{"formula": "clean (110) facet of Mo", "case": "MoCl5 adsorbed on a full inhibitor layer of 1,2,4-triazole (bound by triazole → C2H3N3*; 2.6 per nm²), less one molecule per cell,, 1.54 nm² cell", "xc": "r²SCAN+rVV10", "remark": "not checked against measurements", "adsorption energy for molecular (undissociated) adsorption, negative if favorable [eV]": -7.21}
{"formula": "TaC/o-Hf0.5Zr0.5O2/TaC stack in short circuit ((001)-oriented Pca2_1 film, Ta-terminated (111) electrodes)", "case": "8 cation planes thick, ordered alloy, rock-salt TaC strained to fit the film, abrupt single-domain model, polarization counted from cubic fluorite", "xc": "spin-polarized r²SCAN+rVV10 on geometries relaxed without spin", "remark": "the same calculation in r2SCAN+rVV10 missed its lab check; includes any change in the interface's bonding", "ΔφBn on switching P from pointing toward the electrode to pointing away from it [eV]": -0.60}
{"formula": "the gas-phase reaction BMe(NH2)2 → B(NH2)2 + Me", "xc": "CCSD(T)//PBE0-D3(BJ)", "remark": "not checked against measurements", "bond dissociation enthalpy at 298 K [kJ/mol]": 435.6}
{"formula": "alpha-quartz SiO2", "sg": "P3221", "case": "P on Si's site next to a vacancy of Si, charge 0, spin 1/2, about C1 symmetry, nucleus: Si with 4 O at 1.60 to 1.69 Å, 2.44 Å from the atom with the most spin", "xc": "DD-PBE0 on HSE06 geometries", "remark": "the isotropic part lacks core polarization", "²⁹Si isotropic hyperfine coupling constant [MHz]": 9.63, "anisotropic ²⁹Si hyperfine constant b (A∥ = a + 2b) [MHz]": 0.67}
{"formula": "CH3CH(CH2)CH3(ads) → CH3CH(CH)CH3(ads) + H(ads) on NiAl(110) with mixed Al/Ni termination", "xc": "r²SCAN+rVV10//rev-vdW-DF2", "remark": "the same calculation in rev-vdW-DF2 missed its lab check", "reaction barrier measured from the adsorbed reactant [eV]": 0.68}
{"formula": "reaction Ta((CH3)3CN)(N(CH3)2)2(NH3)* → Ta((CH3)3CN)(N(CH3)2)2* + NH3* on N-terminated ε-TaN(10-11)", "xc": "harmonic transition-state theory on r²SCAN+rVV10//rev-vdW-DF2", "remark": "the same calculation in rev-vdW-DF2 missed its lab check on barriers", "log10 of the forward rate constant in s⁻¹ at 200 °C": 10.3, "log10 of the forward rate constant in s⁻¹ at 300 °C": 10.9, "log10 of the forward rate constant in s⁻¹ at 400 °C": 11.4, "log10 of the reverse rate constant in s⁻¹ at 300 °C, per site at unit coverages": -3.8}
{"formula": "aqueous half-reaction [Ni(H2O)6]³⁺ + e⁻ ⇌ [Ni(H2O)6]²⁺", "xc": "ωB97M-V/SMD//B3LYP-D4 with 12 explicit outer waters", "remark": "the method's mean absolute error on like measurements is 0.19 V", "standard half-cell reduction potential versus SHE [V]": 2.82}
{"formula": "non-crystalline InGaZnO4", "case": "Ga atom (bonded to 4 O; 3.95 Å from the defect) at an O vacancy (charge 0; the missing O was bonded to 2 In, 1 Ga and 1 Zn; nearest metals In at 1.8 Å, Zn at 1.9 Å, Ga at 2.2 Å, In at 2.7 Å and Zn at 3.2 Å)", "xc": "r2SCAN", "remark": "such values missed their lab check; a learned potential made the glass", "⁷¹Ga quadrupolar coupling constant C_Q [MHz]": 25.7, "electric-field-gradient (EFG) asymmetry η": 0.85}
{"formula": "substitutional CN on the Te site in a freestanding 2H-MoTe2 monolayer", "xc": "HSE06", "remark": "may be a broken-symmetry spin state; such sites, shapes and spins missed their lab check", "spin magnetic moment per supercell, charge state 0 [μB]": 1, "spin magnetic moment per supercell, charge state -2 [μB]": 1}
{"formula": "amorphous Ta2O5 film surface with an areal OH density of 4.7/nm²", "case": "reaction Ru(tmm)(CO)3 → Ru(tmm)(CO)2* + CO (Ru(tmm)(CO)3 = tricarbonyl(trimethylenemethane)ruthenium) at a full inhibitor layer of (dimethylamino)trimethylsilane (bound by SiMe3(NMe2) + H* → SiC3H9* + C2H7N; 3.9 per nm²), 1.27 nm² cell, gas at 10 Pa", "xc": "transition-state theory on ωB97M-V//r²SCAN+rVV10", "remark": "not checked against measurements; from a constrained structure, not a true saddle; one patch of a glass that a learned potential made; the final products' energy is unknown; the slab has a lower form; with estimated vibrations", "log10 of the net turnover frequency in s⁻¹ at 150 °C, neglecting competing reactions": -62.2, "log10 of the net turnover frequency in s⁻¹ at 250 °C, neglecting competing reactions": -50.5, "log10 of the net turnover frequency in s⁻¹ at 350 °C, neglecting competing reactions": -42.5}
{"formula": "third transition state in the aqueous cleavage of the B-N bond of B(OH)2-NHSiH3 (a cluster model of SiBN) by acid hydrolysis with H3O⁺", "case": "3 further explicit waters, etchant at 1 mol/L, associative path; at this point: B-N breaks", "xc": "ωB97M-V/SMD//B3LYP-D4", "B–N(leaving group) Wiberg bond index": 0.21, "q_IAO(central B) [e]": 0.94, "leaving-nitrogen IAO charge [e]": -0.95}
{"formula": "α-Ga2O3", "sg": "R-3c", "case": "F on O's site, charge +1", "xc": "r2SCAN", "F off-centering distance d_off [Å]": 0.13}
{"formula": "the gas-phase reaction HfCl3(NHiPr) → HfCl3(NH2) + propene", "xc": "ωB97M(2)//PBE0-D3(BJ)", "remark": "not checked against measurements", "enthalpy of reaction at 298 K [kJ/mol]": 80.9}
{"formula": "titanium trialuminide", "sg": "#139", "case": "C interstitial migration, in the fastest direction, nearly isotropic, under 1 bar each of CH4 and H2, as if the solution stayed dilute and no compound formed", "xc": "RPBE + harmonic transition-state theory on rescaled r²SCAN geometries and vibrations", "remark": "not checked against measurements; beyond the dilute limit, so only a formal value", "log10 permeability in atoms/(m·s) at 800 °C": 12.2}
{"formula": "amorphous HfO2 film surface with an areal OH density of 6.7/nm²", "case": "MoOF4 adsorbed, 1.19 nm² cell", "xc": "r²SCAN+rVV10", "remark": "includes a rearrangement of the surface; one patch of a glass that a learned potential made; the adsorbed molecule has a nearly broken bond", "d_min(Mo_molecule–O_surface) [Å]": 1.85, "d_min(F_molecule–Hf_surface) [Å]": 2.05, "d_min(F_molecule–H_surface) [Å]": 1.78, "maximum relative elongation of the molecule's Mo–F bonds on adsorption [%]": 26, "net Bader charge on the adsorbed molecule [e]": -0.42}
{"formula": "the gas-phase reaction BCl3 + NH3 → BCl2(NH2) + HCl", "xc": "ωB97M(2)//PBE0-D3(BJ)", "remark": "not checked against measurements; the barrier from the reactants' complex may be much higher", "single-step enthalpy barrier at 298 K from separated reactants [kJ/mol]": 21.7}